Computed values

Task: estimate the optB86b-vdW result for CeNi4Sn [Cmmm, No. 65].
Answer: calculated band gap 0.0 eV

Task: estimate the HSE06 result for water [P4_2nm, No. 102].
Answer: calculated band gap 7.6 eV
In the lab, H2O (ice, P63/mmc) shows an optical gap of 7.4 eV (ultraviolet absorption edge).

Task: estimate the HSE06 result for AlIn2N3 [Immm, No. 71] (on the lattice of Sc2AlN3).
Answer: calculated band gap 2.7 eV

Task: estimate the LDA result for C3In3Sc [P-6m2, No. 187].
Answer: calculated band gap 0.0 eV

Task: estimate the PBE+D2 result for ordered In1.5Al0.5O3 [R3, No. 146] (-1.2% biaxial strain in the (0001) plane).
Answer: calculated band gap 1.9 eV

Task: estimate the PBE result for Ruddlesden-Popper barium orthostannate [I4/mmm, No. 139].
Answer: calculated band gap 2.9 eV

Q: What does PBE give for cubic barium tin oxide [Pm-3m, No. 221] (+0.5% uniaxial strain along [111])?
A: The calculated band gap is 0.9 eV.
When unstrained BaSnO3 (perovskite, Pm-3m) is measured, the band gap is 3.1 eV.

Q: What does r2SCAN+SOC give for HgGeSb2 [R3m] (+0.8% uniaxial strain along [0001])?
A: The calculated band gap is 0.0 eV.